Compound & Case & Theory & Remark & Result \\
\hline
C on Ga's site with added H near the interface of SiO2 on the polar faces of GaN & 3.7 Å into the GaN from interface 1, the Ga face, (0001), of GaN against SiO2 & HSE06 & one site in one model & net spin magnetic moment in charge state 0 0.00 μB \\
Si on Al's site near the interface of amorphous Al2O3 on amorphous SiO2 & 4.9 Å into the amorphous Al2O3 from interface 2, at a site bonded to 5 O & HSE06 & one site in one model & net spin magnetic moment in charge state 0 1 μB; shortest interatomic distance from the Si atom to a bonded neighbour, O, charge state 0 1.621 angstrom; intrinsic atomic orbital charge, Si atom, q = 0 1.37 e; highest Hirshfeld atomic spin density, on Si, q = 0 0.53 μB \\
Ti on Si's site near the interface of pseudomorphic Si0.75Ge0.25 on Si(001) & 2.0 Å into the Si from interface 1, at a site bonded to 4 Si & HSE06 & one site in one model & net spin magnetic moment in charge state 0 0.00 μB; shortest interatomic distance from the Ti atom to a bonded neighbour, Si, charge state 0 2.498 angstrom; intrinsic atomic orbital charge, Ti atom, q = 0 0.95 e \\
W on Hf's site near the interface of amorphous HfO2 on monolayer WSe2 & 3.4 Å into the amorphous HfO2 from interface 1, at a site bonded to 6 O & HSE06+D3(BJ) & one site in one model & net spin magnetic moment in charge state 0 2 μB; shortest interatomic distance from the W atom to a bonded neighbour, O, charge state 0 1.966 angstrom; intrinsic atomic orbital charge, W atom, q = 0 1.55 e; highest Hirshfeld atomic spin density, on W, q = 0 1.46 μB \\
V_S+H near the h-BN/1L-MoS$_2$ interface & 1.5 Å into the monolayer MoS2 from interface 1 & HSE06+D3(BJ) & one site in one model & net spin magnetic moment in charge state 0 1 μB; shortest interatomic distance from the H atom to a bonded neighbour, Mo, charge state 0 1.920 angstrom; intrinsic atomic orbital charge, H atom, q = 0 -0.21 e; highest Hirshfeld atomic spin density, on Mo, q = 0 0.73 μB \\
Si monovacancy near the interface between HfO$_2$ and Si(001) & 8.5 Å into the Si from interface 2, the lower (001) face of Si against HfO2, at a site bonded to 4 Si & HSE06 & one site in one model & net spin magnetic moment in charge state 0 0.00 μB; shortest distance between Si atoms on opposite sides of the vacancy, charge state 0 2.87 angstrom \\
a regular O atom (as a self-trapping site) near the interface of SiO2 on the polar faces of 4H-SiC & 1.0 Å into the amorphous SiO2 from interface 1, the Si face, (0001), of 4H-SiC against SiO2, at a site bonded to 2 Si & HSE06 & one site in one model & net spin magnetic moment in charge state 0 0.00 μB \\
regular O atom (as a self-trapping site) near the interface of amorphous Al2O3 on amorphous InGa3Zn2O8 & 0.1 Å into the amorphous InGa3Zn2O8 from interface 1, at a site bonded to 1 Al + 1 Ga & HSE06 & one site in one model & net spin magnetic moment in charge state 0 0.00 μB \\
oxygen vacancy near the a-La$_2$O$_3$/a-HfO$_2$ interface & 0.5 Å into the amorphous La2O3 from interface 1, at a site bonded to 1 Hf + 3 La & HSE06 & one site in one model & net spin magnetic moment in charge state +2 0.00 μB; shortest distance between La atoms on opposite sides of the vacancy, charge state +2 3.45 angstrom \\
an adatom of N on free-standing monolayer 1T-SnSe2 & - & HSE06 & the same atoms are lower as another defect; such sites, shapes and spins missed their lab check & total spin magnetisation (q = +2) 1 μB; distance from N to the nearest Se atom, charge state q = +2 1.81 angstrom; Δz of N above the outermost atomic plane (q = +2) 1.00 angstrom; Bader charge on N (q = +2) -0.87 e; total spin magnetisation (q = +1) 0.0 μB; distance from N to the nearest Se atom, charge state q = +1 1.67 angstrom \\
an N vacancy with added Cl near the interface of Si2N2O on Si(001) & 0.2 Å into the Si from interface 1 & HSE06 & one site in one model & net spin magnetic moment in charge state +1 1 μB; shortest interatomic distance from the Cl atom to a bonded neighbour, Si, charge state +1 2.119 angstrom; intrinsic atomic orbital charge, Cl atom, q = +1 -0.11 e; highest Hirshfeld atomic spin density, on Si, q = +1 0.35 μB \\
H interstitial near the GeO$_2$–Ge(001) interface & 2.5 Å into the Ge from interface 2, bonded to 1 O at charge +1, bonded to 1 Ge at charge -1 & HSE06 & one site in one model & net spin magnetic moment in charge state 0 1 μB; shortest interatomic distance from the H atom to a bonded neighbour, Ge, charge state 0 1.529 angstrom; intrinsic atomic orbital charge, H atom, q = 0 -0.06 e; highest Hirshfeld atomic spin density, on Ge, q = 0 0.37 μB \\